First-principles data

According to transition-state theory on ωB97M-V//r2SCAN+rVV10, the reaction O-[C3H9Si]* + ZnEt2 → O-ZnEt* + [C3H9Si]Et (ZnEt2 = diethylzinc) at a full inhibitor layer of (dimethylamino)trimethylsilane (bound by SiMe3(NMe2) + H* → SiC3H9* + C2H7N; 2.8 per nm²) on amorphous SiO2 surface bearing 4.1 OH groups per nm² (1.45 nm² cell, gas at 10 Pa) (remark: not checked against measurements; one patch of a glass that a learned potential made; the slab has a lower form; with estimated vibrations) has a log10 of the rate constant of the reaction from the adsorbed state in s⁻¹ (250 °C) of -7.5.